Computed values

vdW-DF3-opt2 run on tetragonal Hf2O8SiTi (I-4m2, no. 119) finished: volume = 11.5 Å³ per atom
AM05 run on tetragonal BaBi2Cu2 (P4/nmm, no. 129) finished: volume = 24.8 Å³ per atom